First-principles data

crystal  symmetry  functional  result
Ti2BaO5 (131)  No. 63  r²SCAN  surface energy 0.47 J/m²
EuBaF4  No. 11  r²SCAN  formation energy -4.11 eV per atom